Simulation summary

Task: estimate the DFT (LDA) result for Mg2TeCl2 [C2/m].
Answer: average volume per atom 23.1 Å^3/atom

Task: estimate the DFT-r2SCAN result for a Mg(Cu) center in NaCuHf2Se5 [P2_1/m] (1/4 substitution).
Answer: cell length a 3.807 Å, length of lattice vector b 16.38 Å, c-axis lattice parameter 7.166 Å, mean dopant–neighbour distance over the 4 closest atoms 2.483 Å and ΔV/V (per-atom volumes) 0.961 %

Q: What does DFT-r2SCAN give for a neutral Sc vacancy in Sr2ScPt4Zn3 [P-4m2] (40-atom cell, from the pure elements)?
A: The defect formation energy is 2.53 eV.

Task: estimate the PET-OMat-S (machine-learned potential) result for a Si(As) center in Ti4N2AsSb [P-6m2] (1/4 substitution).
Answer: substitution energy 0.74 eV

Q: What does DFT-PBEsol give for a Sc(Hf) center in HfTaMn2 [P4/mmm] (1/8 substitution) (remark: doubtful)?
A: The total magnetic moment per cell is 0.003 μ_B.

Task: estimate the DFT-r2SCAN result for DyPtGa [Pnma].
Answer: density of states within about 0.4 eV of the Fermi energy 0.849 states/eV per atom, spin polarization P close to the Fermi level -42.79 % and max. atomic spin moment ms 4.719 μ_B

Q: What does DFT (LDA) give for the (110) TaNiAl2 surface [P4/mmm] (10.0 Å slab)?
A: The work function is 4.57 eV.

Task: estimate the rev-vdW-DF2 result for the (111) PuRh3 surface [Pm-3m] (6.8 Å slab).
Answer: density of states within about 0.2 eV of the Fermi energy 4.380 states/eV per atom

Q: What does DFT-HSE06 give for the (101) Rb2OsCl4Br2 surface [I4/mmm] (11.6 Å slab)?
A: The magnetic moment is 0.22 Bohr magnetons per atom.

Task: estimate the DFT-HSE06 result for In2GaN3 [Cc].
Answer: computed largest spacing between adjacent energy levels near the Fermi level 1.366 eV and computed HOMO-LUMO gap 1.366 eV

Q: What does DFT-r2SCAN give for a Nb(Mo) center in Ni2Mo3O8 [P6_3mc] (1/6 substitution)?
A: The max. atomic spin moment ms is 1.671 μ_B.

Q: What does DFT-r2SCAN give for a Hf(Y) center in YAgSe2 [P2_12_12_1] (1/8 substitution)?
A: The cell length a is 4.181 Å, the length of lattice vector b is 6.836 Å, the c-axis lattice parameter is 13.70 Å, the mean dopant–neighbour distance over the 6 closest atoms is 2.731 Å and the ΔV/V (per-atom volumes) is -1.881 %.